Computed values

1. Mo(111) with adsorbed BI3: rev-vdW-DF2 shortest interfacial I–Mo bond, adsorbate I to surface Mo 2.84 angstrom, longest iodine-boron bond length in the adsorbate 2.65 angstrom